HF adsorbed on a free monolayer of WS2, coverage 0.72 per nm², intact; RPA+rSE@PBEsol//r²SCAN+rVV10 (remark: not checked against measurements; probably bound too strongly, as single excitations are large); adsorption energy E_ads (negative = exothermic) -0.12 eV